DFT results

Calculations on Al4P2AsSb (space group Cm, monoclinic) with DFT (PBEsol) (remark: doubtful) yield a m_e* of 0.32 mₑ.
With DFT-LDA, we obtain for Al2InGaP2As2 (space group P3m1, trigonal) (superlattice with a 3 + 3 repeat) a m_e* of 0.10 mₑ.
With DFT-LDA, we obtain for TaNbN2 (space group Imm2) (3 + 3 superlattice) a m_e* of 0.48 mₑ.
With DFT (PBEsol), we obtain for Li2TaNbO6 (space group R3) (remark: doubtful) a m_e* of 1.39 mₑ.
With PBE+D3(BJ), we obtain for RbSnBr3 (space group Pm-3m, cubic) a m_e* of 0.08 mₑ.
With revPBE, we obtain for BaFCl (space group P4/nmm, tetragonal) a m_e* of 0.61 mₑ.
Calculations on HgAl2S4 (space group I-4, tetragonal) with DFT (PBEsol) yield a m_e* of 0.25 mₑ.
With DFT (PBEsol), we obtain for ZnSiS3 (space group Cc, monoclinic) (remark: doubtful) a m_e* of 0.48 mₑ.
With rSCAN, we obtain for Cs2PtC2 (space group P-3m1, trigonal) a m_e* of 0.33 mₑ.
With DFT (PBEsol), we obtain for SrZnF4 (space group P4/mmm, tetragonal) a m_e* of 0.48 mₑ.
Calculations on K2PtC2 (space group P-3m1, trigonal) with DFT (PBE) yield a m_e* of 0.27 mₑ.
Calculations on WSeS (space group P-3m1, trigonal) (superlattice with a 2 + 2 repeat) with DFT-LDA yield a m_e* of 0.47 mₑ.
With DFT-LDA, we obtain for Ge4SSe3 (space group Pm, monoclinic) a m_e* of 0.23 mₑ.
Calculations on MoSeTe (space group P-6m2, hexagonal) with DFT-LDA (remark: doubtful) yield a m_e* of 0.47 mₑ.
With rev-vdW-DF2, we obtain for WMoS2Te2 (space group P3m1) a m_e* of 0.53 mₑ.
Calculations on Mo2SSe3 (space group P3m1, trigonal) with DFT-LDA yield a m_e* of 0.52 mₑ.
Calculations on cubic perovskite LaGaO3 with DFT (PBEsol) yield a m_e* of 0.56 mₑ.
Calculations on InAl2N3 (space group Imm2, orthorhombic) with DFT (PBE) yield a m_e* of 0.22 mₑ.
Calculations on PbSnF2I2 (space group P4mm, tetragonal) with DFT-LDA yield a m_e* of 0.35 mₑ.
Calculations on Ba2ZrTiO6 (space group P4/mmm) (1 + 1 superlattice) with r2SCAN meta-GGA (remark: doubtful) yield a m_e* of 0.75 mₑ.
Calculations on AlB2P2As (space group I-4m2, tetragonal) with DFT (PBEsol) (remark: doubtful) yield a m_e* of 0.38 mₑ.
With PBEsol+D3, we obtain for AgAlSeS (space group I2_12_12_1, orthorhombic) (superlattice with a 1 + 1 repeat) a m_e* of 0.17 mₑ.
With rev-vdW-DF2, we obtain for AsSI (space group Pnma, orthorhombic) a m_e* of 0.24 mₑ.
Calculations on cubic BaTiO3 with DFT (PBEsol) yield a m_e* of 0.56 mₑ. Experimentally, BaTiO3 (P4mm) has an electron mass of 6.5 m_e.